HSE06 ΔSCF on r2SCAN+rVV10 geometries gives a surface Si atom (bonded to 2 O and C, and to O of the adsorbate; 0.1 Å below the adsorbate-free surface's top heavy atom) beside intact adsorbed OH on SiO2 (amorphous, Si-CH3 coverage 4.1 nm⁻²) (coverage = 0.69/nm2) (remark: its lab check passed, but had no case like this; one small patch, and a learned potential made the glass; at best metastable, as a reacted form is lower; a bond of the surface opens) a core-level Si 2p3/2 binding energy (from the vacuum level of the adsorbate-free surface, calibrated to one measured line) of 107.21 eV and a core-level Si 2p3/2 binding-energy shift (relative to the substrate's own line) of -0.90 eV. r2SCAN ΔSCF on r2SCAN+rVV10 geometries gives a Si atom (in Cl2Si; bonded to 2 Cl, and to 2 O of the surface) of the adsorbed product of the step SiCl3* → SiCl2* + Cl* (earlier: Si2Cl6 dissociates at its bond to SiCl3; SiCl3 = trichlorosilyl) on pristine monoclinic HfO2(-111) (coverage = 0.76/nm2) (remark: its lab check passed, but had no case like this; the product may have lower forms) a core-level Si 2p3/2 binding energy (from the vacuum level of the adsorbate-free surface, calibrated to one measured line) of 108.30 eV.